{"formula": "Si13C", "sg": "Imm2", "case": "at 15 GPa", "xc": "PBEsol", "volume [Å3/atom]": 16.3}
{"formula": "Ru13Sn3", "sg": "Pm-3m", "xc": "PBEsol", "volume [Å3/atom]": 14.7}